DFT results

[strained cells' stresses (r2SCAN+rVV10)] InAl₂Sb₃ (Cc, No. 9): longitudinal modulus M passed to AMSET = 92 GPa
[strained cells' stresses (r2SCAN)] In₆S₇ (P2₁/m, No. 11): longitudinal modulus M passed to AMSET = 74 GPa
[strained cells' stresses (r2SCAN)] K₃Sb₇O₉S₃ (P6₃, No. 173): longitudinal modulus M passed to AMSET = 47 GPa
[strained cells' stresses (r2SCAN)] Se₂S (C2, No. 5), temperature: 900, bands: hse06, carriers: electrons, doping: 19: longitudinal modulus M passed to AMSET = 22 GPa
[strained cells' stresses (r2SCAN+rVV10)] AcAs (Fm-3m, No. 225), temperature: 300, bands: hse06, carriers: holes, doping: 19: longitudinal modulus M passed to AMSET = 122 GPa
[strained cells' stresses (r2SCAN+rVV10)] ScSbSe₃ (R3m, No. 160), temperature: 600, bands: hse06, carriers: electrons, doping: 19: longitudinal modulus M passed to AMSET = 69 GPa
[strained cells' stresses (r2SCAN+rVV10)] Sr₃LuBi₃ (Pnma, No. 62): longitudinal modulus M passed to AMSET = 57 GPa
[strained cells' stresses (r2SCAN)] SnGeTe2 (R3m), temperature: 900, bands: hse06, carriers: holes, doping: 19: longitudinal modulus M passed to AMSET = 57 GPa
[strained cells' stresses (r2SCAN+rVV10)] ScSbTe₃ (Pnma, No. 62): longitudinal modulus M passed to AMSET = 47 GPa
[strained cells' stresses (r2SCAN+rVV10)] Sn3TeSe2 (P21/c), temperature: 600, bands: hse06, carriers: electrons, doping: 19: longitudinal modulus M passed to AMSET = 51 GPa
[strained cells' stresses (r2SCAN+rVV10)] CdAlSbTe (R3m, No. 160): longitudinal modulus M passed to AMSET = 79 GPa
[DFT (r2SCAN)] TlScSe₂ (R-3m, No. 166), temperature: 900, carriers: electrons, doping: 19: longitudinal modulus M passed to AMSET = 86 GPa
[strained cells' stresses (r2SCAN)] YScTe₃Se (P-1, No. 2), temperature: 600, bands: hse06, carriers: electrons, doping: 19: longitudinal modulus M passed to AMSET = 73 GPa
[strained cells' stresses (r2SCAN)] Ag2CdTiTe4 (I-42m), temperature: 300, bands: hse06, carriers: holes, doping: 19: longitudinal modulus M passed to AMSET = 56 GPa
[strained cells' stresses (r2SCAN+rVV10)] GaSbTe (Pnma, No. 62), temperature: 600, bands: hse06, carriers: electrons, doping: 19: longitudinal modulus M passed to AMSET = 33 GPa
[strained cells' stresses (r2SCAN+rVV10)] sulvanite-type Cu₃VTe₄, temperature: 300, carriers: electrons, doping: 19: longitudinal modulus M passed to AMSET = 67 GPa